Calculated properties

* Ge2Sb2Sr in R-3m: MACE-MPA-0 (machine-learned potential) energy of formation -0.26 eV/atom
* MgPd4Sn2Sr in R-3m: DFT-PBEsol energy of formation -0.68 eV/atom
* AgCrI6Rb2 in P-3m1: DFT-HSE06 energy of formation -1.06 eV/atom
* NiCoSn4 in I422: DFT-r2SCAN energy of formation 0.03 eV/atom
* Mg2O8P2Sr in R-3: AM05 (remark: doubtful: it includes the strain energy of another functional's geometry) energy of formation -2.67 eV/atom
* HfSn3S6Se2 in P3m1: DFT (LDA) (remark: doubtful: it includes the strain energy of another functional's geometry) energy of formation -0.75 eV/atom
* Al2Co3Ga in I4/mmm, I4/mmm-ordered, unlike-pair fraction 67%: DFT-PBEsol energy of formation -0.54 eV/atom
* Mg2PdPt9 in P4/mmm: DFT-PBEsol energy of formation -0.40 eV/atom
* PtGe4 in P3121: DFT-r2SCAN energy of formation -0.06 eV/atom
* Al2NbPtW4 in Pm: r²SCAN+SOC energy of formation -0.09 eV/atom
* NiPb3Sr in I4mm: PET-OMat-S (machine-learned potential) energy of formation -0.22 eV/atom
* S3SeSn7Te3 in R3m: DFT-HSE06 (remark: doubtful: it includes the strain energy of another functional's geometry) energy of formation -0.30 eV/atom
* InSbTe2 in C2/m: DFT (LDA) energy of formation -0.07 eV/atom
* ordered Mo0.5W0.5B2 in R-3m, R-3m-ordered, unlike-pair fraction 0%: vdW-DF-C09 (remark: doubtful: it includes the strain energy of another functional's geometry) energy of formation -0.46 eV/atom
* As3Ga4In3Sb4 in R3m: DFT-PBEsol energy of formation -0.11 eV/atom
* Ti2Co4GaAl in I-4m2: MS-B86bl (remark: doubtful: it includes the strain energy of another functional's geometry) energy of formation -0.55 eV/atom
* Co2FeIn in P4/mmm: MACE-MPA-0 (machine-learned potential) energy of formation 0.14 eV/atom
* NbS2Se2Sn in P-3m1: vdW-DF-cx (remark: doubtful: it includes the strain energy of another functional's geometry) energy of formation -0.70 eV/atom
* AlN3Ti4 MAX phase: DFT-r2SCAN energy of formation -1.65 eV/atom
* Hf3S5Se3Sn in P3m1: PET-OMAD-S+D3(BJ) (machine-learned potential) energy of formation -1.31 eV/atom
* Pd2PtAl2 in C2: PET-OMat-S (machine-learned potential) energy of formation -0.70 eV/atom
* BaNiGe2 in R-3m: optB88-vdW (remark: doubtful: it includes the strain energy of another functional's geometry) energy of formation -0.52 eV/atom
* Ag2CdSnSTe3 in Cm, Cm order with 50% unlike pairs: DFT-HSE06 energy of formation -0.34 eV/atom
* AgBC4N4 in P-43m: DFT (LDA) (remark: doubtful: it includes the strain energy of another functional's geometry) energy of formation 0.36 eV/atom